monoclinic MgMnIn4Se3S5 [Cm] by r2SCAN (remark: doubtful: it includes the strain energy of another functional's geometry) → mixing energy relative to MgMnIn4S8 and MgMnIn4Se8 in the R3m structure 11.73 meV per atom